{"compound": "GeAt4O12", "space_group": "P-1", "system": "Cl-for-O substitution, site 2i at 0.16 0.24 0.88", "method": "r2SCAN with HSE06 band edges", "transition level above valence band (+1/-1) [eV]": 2.22, "transition level below conduction band (+1/-1) [eV]": 1.08}
{"compound": "Gd3CuO6", "space_group": "P-1", "method": "r2SCAN", "nearest neighbours (Cu–O) [Å]": 1.83, "nearest neighbours (Gd–O) [Å]": 2.23}
{"compound": "Nb5Ge2.25Ga0.75", "space_group": "I4/mcm", "system": "random-alloy phase", "method": "r2SCAN", "volume [Å³/atom]": 16.7}
{"compound": "Sr3PdGa10O20", "space_group": "C2/m", "system": "neutral O monovacancy, site 4i at 0.43 0 0.6, O-rich", "method": "r2SCAN", "unrelaxed formation energy [eV]": 4.01, "change of net moment [μB]": 0.0}
{"compound": "Sc4CN(100)", "space_group": "P2/m", "system": "terminated by 2 Sc over CN", "method": "r2SCAN", "work function [eV]": 3.76}
{"compound": "SnTa2O6", "space_group": "C2/c", "system": "N-for-O substitution, site 8f at 0.22 0.06 0.35", "method": "HSE06", "remark": "further charges may be stable", "transition level above valence band (0/-1) [eV]": 0.32, "transition level below conduction band (0/-1) [eV]": 2.71}
{"compound": "Al2SbAs(101)", "space_group": "I-42d", "system": "terminated by a half-occupied layer of Sb over Al", "method": "r2SCAN+rVV10", "mean surface energy [J/m²]": 1.10, "filled surface states above valence top [eV]": 0.53, "empty surface states below conduction bottom [eV]": 0.59, "mean tensile surface stress averaged over directions [N/m]": 1.6}
{"compound": "CaGaO(BO3)", "space_group": "Ccc2", "system": "Si on Ga's site", "method": "r2SCAN with HSE06 band edges", "emission width at 300 K (hole capture at charge 0) [eV]": 0.97}
{"compound": "C12H10O2PbS2(102)", "space_group": "P2_1/c", "system": "terminated by H over 2 H, from the bulk band edges", "method": "HSE06", "ionization potential [eV]": 5.33}
{"compound": "C", "space_group": "Fd-3m", "system": "C vacancy, in the growth that favours it most", "method": "r2SCAN with HSE06 band edges", "formation energy with Fermi level at valence band top (charge +2) [eV]": 4.91, "formation energy with Fermi level at valence band top (charge +1) [eV]": 5.32, "formation energy with Fermi level at valence band top (charge 0) [eV]": 6.49, "formation energy with Fermi level at valence band top (charge -1) [eV]": 8.58, "formation energy with Fermi level at valence band top (charge -2) [eV]": 13.42, "formation energy with Fermi level at valence band top (charge -3) [eV]": 19.19}
{"compound": "Sr2NdTaO6", "space_group": "P21/c", "system": "N on O's site, site 4e at 0.37 0.27 0.56", "method": "r2SCAN with HSE06 band edges", "emission width at 300 K (electron capture at charge 0) [eV]": 0.70}
{"compound": "SrO2(111)", "space_group": "C2/c", "system": "terminated by O over Sr, O and O, from the bulk band edges", "method": "HSE06", "ionization potential [eV]": 4.84}